| crystal | system | theory | remark | result |
|---|---|---|---|---|
| surface reaction SiBr₂I_ads → SiBrI_ads + Br_ads on tetragonal MoSi₂(110) terminated by both Mo and Si atoms | - | harmonic transition-state theory on RPBE//rev-vdW-DF2 | - | log₁₀ of the forward rate constant k_f (s⁻¹) at 200 °C 11.6; log₁₀ of the forward rate constant k_f (s⁻¹) at 300 °C 11.7; log₁₀ of the forward rate constant k_f (s⁻¹) at 400 °C 11.8; log10 of the site-normalized backward rate constant in s⁻¹ at unit coverages, 300 °C 9.8 |
| *CH₃CHCH → *CH₃CCH + *H over Rh(100) | - | harmonic transition-state theory on rev-vdW-DF2 | this method missed its lab check on barriers | log₁₀ of the forward rate constant k_f (s⁻¹) at 200 °C 12.9; log₁₀ of the forward rate constant k_f (s⁻¹) at 300 °C 12.9; log₁₀ of the forward rate constant k_f (s⁻¹) at 400 °C 13.0; log10 of the site-normalized backward rate constant in s⁻¹ at unit coverages, 300 °C 5.5 |
| reaction Ir(C2H4)2(acac)* → Ir(CH3C(O)CC(CH3)O)(C2H4)2* + H* on Ir(211) precovered with 1.6 acac per nm² | 1.82 nm² cell, acac: acetylacetonate | harmonic transition-state theory on rev-vdW-DF2 | this method missed its lab check on clean surfaces' barriers; the layer has a lower arrangement that the search missed; the layer rearranges into a higher form than its reference, and a lower one may exist; the search may have missed a lower arrangement of the layer; may be too fast, as any rise to the separated fragments isn't counted | log₁₀ of the forward rate constant k_f (s⁻¹) at 200 °C 3.9; log₁₀ of the forward rate constant k_f (s⁻¹) at 300 °C 5.3; log₁₀ of the forward rate constant k_f (s⁻¹) at 400 °C 6.3; log10 of the probability of reaction per impinging gas molecule at 300 °C, provided the layer does not block it 0.0 |
| reaction Ru(C2H4)Cp(CO)2* → RuCp(CO)2* + C2H4* on Ru(0001) | - | harmonic transition-state theory on RPBE//rev-vdW-DF2 | a ligand is bound by another atom than usual; an adsorbate's ring lies on the surface, and has nearly left its metal; the path may rise further; only an estimate, as no saddle converged | log₁₀ of the forward rate constant k_f (s⁻¹) at 200 °C 4.3; log₁₀ of the forward rate constant k_f (s⁻¹) at 300 °C 5.7; log₁₀ of the forward rate constant k_f (s⁻¹) at 400 °C 6.7 |
| H₂* → 2 H* on the (110) facet of CoAl, Al/Co-terminated and precovered with 3.3 N(CH₃)₂ per nm² | 0.91 nm² surface supercell | harmonic transition-state theory on rev-vdW-DF2 | this method missed its lab check on clean surfaces' barriers; the saddle is mainly another motion than the bond's breaking | log₁₀ of the forward rate constant k_f (s⁻¹) at 200 °C 10.8; log₁₀ of the forward rate constant k_f (s⁻¹) at 300 °C 11.0; log₁₀ of the forward rate constant k_f (s⁻¹) at 400 °C 11.1; log10 of the site-normalized backward rate constant in s⁻¹ at unit coverages, 300 °C 0.7; log10 of the probability of reaction per impinging gas molecule at 300 °C, provided the layer does not block it -1.2 |
| reaction Ni(tmeda)Cl2* + H* → Ni(tmeda)Cl* + HCl* on Al-terminated Ni2Al3(10-11) | tmeda: tetramethylethylenediamine | harmonic transition-state theory on RPBE//rev-vdW-DF2 | the path may rise further; only an estimate, as no saddle converged | 200 °C forward rate constant per site at unit coverages, log10(k/s⁻¹) -13.0; 300 °C forward rate constant per site at unit coverages, log10(k/s⁻¹) -8.1; 400 °C forward rate constant per site at unit coverages, log10(k/s⁻¹) -4.7; log10 of the site-normalized backward rate constant in s⁻¹ at unit coverages, 300 °C 2.0 |
| reaction Al(C2H5)2(Cp)* → Al(C2H5)(Cp)* + C2H5* on Al-terminated NiAl(100) | - | harmonic transition-state theory on r²SCAN+rVV10//rev-vdW-DF2 | the same calculation in rev-vdW-DF2 missed its lab check on barriers; an adsorbate's ring lies on the surface, and has nearly left its metal | log₁₀ of the forward rate constant k_f (s⁻¹) at 200 °C 8.4; log₁₀ of the forward rate constant k_f (s⁻¹) at 300 °C 9.2; log₁₀ of the forward rate constant k_f (s⁻¹) at 400 °C 9.8; log10 of the site-normalized backward rate constant in s⁻¹ at unit coverages, 300 °C 6.7 |
| fluorine-assisted abstraction NH₃* + F* → NH₂* + HF* on Mo(321) precovered with 10.8 F per nm² | 1.11 nm² surface supercell | harmonic transition-state theory on RPBE//rev-vdW-DF2 | a lower minimum lies just before the saddle | 200 °C forward rate constant per site at unit coverages, log10(k/s⁻¹) 2.2; 300 °C forward rate constant per site at unit coverages, log10(k/s⁻¹) 4.0; 400 °C forward rate constant per site at unit coverages, log10(k/s⁻¹) 5.2 |